{"compound": "alpha-alumina", "system": "Cu_i–Ca_Al, charge +1, spin 1/2, about C1 symmetry, nucleus: Al with 6 O at 1.81 to 2.01 Å and 1 Cu at 2.23 Å, 2.23 Å from the atom with the most spin", "method": "DD-PBE0 on HSE06 geometries", "²⁷Al nuclear quadrupole coupling constant (NQCC) [MHz]": -1.92, "Voronoi spin population of the atom [electrons]": -0.004}
{"compound": "wurtzite aluminum nitride", "space_group": "P6_3mc", "system": "Li_Al–Hf_Al, charge +1, spin 1, about Cs symmetry, nucleus: Al with 4 N at 1.87 to 1.91 Å, 1.91 Å from the atom with the most spin, mean of 2 alike", "method": "DD-PBE0 on HSE06 geometries", "²⁷Al nuclear quadrupole coupling constant (NQCC) [MHz]": 6.46, "Voronoi spin population of the atom [electrons]": 0.001}